Within r2SCAN, Cs2CaPuO6 in Fm-3m is found to have an electrons per atom (filled shells, O 2p) of 4.7 and a band centre from the valence band top (filled shells, O 2p) of -1.63 eV.

neodymium lithium tetraphosphate (LiNdP4O12) in C2/c was studied in HSE06 (remark: 4f levels left out), where its theoretical least direct gap equals 8.12 eV.

Within r2SCAN, Y4Ag2AuAl in R-3m is found to have a plasma frequency of 3.52 eV, a rms Fermi velocity of 4.08 ×10⁵ m/s, a resistivity times mean free path of 17.3 ×10⁻¹⁶ Ω m², a lowest plasma frequency of 3.40 eV, a highest plasma frequency of 3.58 eV and a resistivity times mean free path along best axis of 16.7 ×10⁻¹⁶ Ω m².

ordered BaHf0.5Ti0.5S3 in Fm-3m was studied in r2SCAN shifted to the HSE06 gap, where its direct absorption at 589 nm equals 23 per μm and its efficiency of an ideal solar cell 0.5 μm thick by direct absorption equals 19.0 %.

Within r2SCAN, Y2CuAl3 in P3m1 is found to have an electrons per atom (filled shells, Y 4d) of 2.2, a band centre from the Fermi level (filled shells, Y 4d) of -1.94 eV, an electrons per atom (filled shells, Cu 3d) of 9.7, a band centre from the Fermi level (filled shells, Cu 3d) of -2.95 eV, an electrons per atom (filled shells, Al 3p) of 2.4 and a band centre from the Fermi level (filled shells, Al 3p) of -2.30 eV.

Within r2SCAN, dilead oxide sulfate (Pb2O(SO4)) in C2/m is found to have an electron mass (at 15° from a) of 0.49 m_e, an electron mass (along b) of 0.51 m_e and an electron mass (at 15° from the normal to the ab plane) of 1.1 m_e.

Within r2SCAN with spin–orbit coupling, GaGeI3 in Cmcm is found to have a valence spin splitting of 0.00 meV, a valence spin splitting coefficient α of 0.00 eV Å, a conduction spin splitting of 0.00 meV and a conduction spin splitting coefficient α of 0.00 eV Å.

FrLiZnSe2 in I-4m2 was studied in r2SCAN+rVV10, where its electron density of states mass equals 0.19 m_e, its effective density of conduction states at 300 K equals 2.1e+18 per cm³, its distance to the next conduction band equals 1.36 eV, its hole mass equals 1.3 m_e, its hole density of states mass equals 2.5 m_e and its effective density of valence states at 300 K equals 9.7e+19 per cm³.

Within r2SCAN, GdCrB4 in Pbam is found to have a resistivity times mean free path along worst axis of 209 ×10⁻¹⁶ Ω m².

Within r2SCAN+U, CsKNpF6 in P-31c is found to have an other spins edge below the valence band top of 2.74 eV and an other spins edge above the conduction band bottom of 0.24 eV.

ZrMn3 in P1 was studied in r2SCAN, where its mean Bader charge (Zr) equals 1.24 e and its mean Bader charge (Mn) equals -0.41 e.

SrNbF7 in P21/m was studied in r2SCAN, where its mean Bader basin volume (Sr) equals 16.3 Å³, its mean Bader basin volume (Nb) equals 8.4 Å³ and its mean Bader basin volume (F) equals 13.3 Å³.